{"compound": "La2MgTiO6", "space_group": "P21/c", "system": "Ti vacancy", "method": "r2SCAN with HSE06 band edges", "remark": "further charges may be stable", "E_ZPL (electron capture, initial charge -3) [eV]": 3.28, "Franck-Condon shift dFC for capture of an electron by a center of charge -3 [eV]": 0.96, "mean phonon energy of the q → q − 1 electron-capture transition with q = -3 [meV]": 46, "lower-bound Huang-Rhys factor for capture of an electron by the defect with charge -3": 20.9, "classical barrier for electron capture by multiphonon emission at a center of charge -3 [eV]": 1.40, "vertical emission energy for radiative electron capture by the -3 state [eV]": 2.32}
{"compound": "Cs2TeI6", "space_group": "Fm-3m, #225", "system": "vacant Cs site (VCs)", "method": "r2SCAN+rVV10 with HSE06 band edges", "remark": "further charges may be stable", "E_ZPL (electron capture, initial charge 0) [eV]": 1.34, "Franck-Condon shift dFC for capture of an electron by a center of charge 0 [eV]": 0.85, "mean phonon energy of the q → q − 1 electron-capture transition with q = 0 [meV]": 12, "lower-bound Huang-Rhys factor for capture of an electron by the defect with charge 0": 71.1, "classical barrier for electron capture by multiphonon emission at a center of charge 0 [eV]": 0.07}
{"compound": "BaLaAgSe2S", "space_group": "Cmcm", "system": "interstitial H", "method": "r2SCAN+rVV10 with HSE06 band edges", "ZPL energy for hole capture by the -1 charge state [eV]": 1.27, "relaxation energy E_rel (hole capture, initial charge -1) [eV]": 0.56, "average phonon energy for hole capture in charge state -1 [meV]": 43, "lower-bound Huang-Rhys factor for capture of a hole by the defect with charge -1": 12.8, "classical hole capture barrier (q = -1) [eV]": 0.23, "peak photon energy emitted if hole capture by the -1 charge state is radiative [eV]": 0.71}
{"compound": "orthorhombic LaScO3", "space_group": "Pnma", "system": "La on Sc's site", "method": "r2SCAN with HSE06 band edges", "E_ZPL (electron capture, initial charge +1) [eV]": 5.16, "Franck-Condon shift dFC for capture of an electron by a center of charge +1 [eV]": 1.13, "mean phonon energy of the q → q − 1 electron-capture transition with q = +1 [meV]": 55, "lower-bound Huang-Rhys factor for capture of an electron by the defect with charge +1": 20.5, "classical barrier for electron capture by multiphonon emission at a center of charge +1 [eV]": 3.60, "vertical emission energy for radiative electron capture by the +1 state [eV]": 4.03}